Cu6ZnO8 (Fm-3m) | r2SCAN | DOS within ~0.4 eV of E_F: 0.458 states/eV per atom